crystal, symmetry, case, functional, result, expt.
orthorhombic YThPaAs4, I212121, -, r2SCAN+rVV10, crystallographic density Dx 8.66 g/cm³; energy above the convex hull of competing phases 39 meV/atom; cohesion energy 5.66 eV per atom, -
monoclinic Lu2Fe4GeSiC2, Cm, -, r²SCAN, crystallographic density Dx 8.57 g/cm³; energy above the convex hull of competing phases 357 meV/atom; cohesion energy 5.17 eV per atom; Fermi-level density of states 0.54 per eV per atom, -
monoclinic PtIn2Se5, C2/c, -, r2SCAN+rVV10, crystallographic density Dx 6.92 g/cm³; energy above the convex hull of competing phases 34 meV/atom; cohesion energy 3.67 eV per atom, -
Sc10Ti13N27, Cm, -, r²SCAN, crystallographic density Dx 4.39 g/cm³; energy above the convex hull of competing phases 51 meV/atom; cohesion energy 6.47 eV per atom; Fermi-level density of states 0.08 per eV per atom, -
trigonal Tl2Sb4S, P-3m1, -, r2SCAN+rVV10, crystallographic density Dx 6.94 g/cm³; energy above the convex hull of competing phases 27 meV/atom; cohesion energy 2.86 eV per atom; Fermi-level density of states 0.11 per eV per atom, -
BaSrIn2Se5, Pca21, -, r²SCAN, crystallographic density Dx 5.06 g/cm³; energy above the convex hull of competing phases 38 meV/atom; cohesion energy 3.84 eV per atom, -
rhombohedral InMo2N3, R-3m, -, r²SCAN, crystallographic density Dx 8.25 g/cm³; energy above the convex hull of competing phases 195 meV/atom; cohesion energy 4.93 eV per atom; Fermi-level density of states 0.21 per eV per atom, -
hexagonal BiHg3TeS3Br, P63mc, -, r2SCAN+rVV10, crystallographic density Dx 7.33 g/cm³; cohesion energy 2.32 eV per atom, -
corundum-type Mg4Nb2O9, -, -, r²SCAN, crystallographic density Dx 4.39 g/cm³; energy above the convex hull of competing phases -16 meV/atom; cohesion energy 6.02 eV per atom, -
InAlF4, P4/mbm, -, r2SCAN+rVV10, crystallographic density Dx 4.49 g/cm³; energy above the convex hull of competing phases 43 meV/atom; cohesion energy 4.85 eV per atom, -
fluorite-type SrCl2, Fm-3m, -, r²SCAN, crystallographic density Dx 3.08 g/cm³; energy above the convex hull of competing phases -270 meV/atom; cohesion energy 4.32 eV per atom, "density = 3.052 g/cm³ (cubic, 298 K), cohesive energy = 295.2 kcal/mol"
orthorhombic IrSe2, Pnma, without spin polarization, r2SCAN+rVV10, crystallographic density Dx 9.90 g/cm³; cohesion energy 4.75 eV per atom, -
tetragonal GeIr2O6, P4222, without spin polarization, r²SCAN, crystallographic density Dx 8.91 g/cm³; cohesion energy 4.90 eV per atom; Fermi-level density of states 0.411 per eV per atom, -
monoclinic ZnAlGeN3, P21, -, r²SCAN, crystallographic density Dx 5.18 g/cm³; energy above the convex hull of competing phases 5 meV/atom; cohesion energy 4.65 eV per atom, -
Fe3AlO6, R3, -, r²SCAN, crystallographic density Dx 5.01 g/cm³; energy above the convex hull of competing phases 37 meV/atom; cohesion energy 5.52 eV per atom, -
monoclinic RuAl2Sn4, P2/m, -, r²SCAN, crystallographic density Dx 6.24 g/cm³; energy above the convex hull of competing phases 343 meV/atom; cohesion energy 3.78 eV per atom; Fermi-level density of states 0.48 per eV per atom, -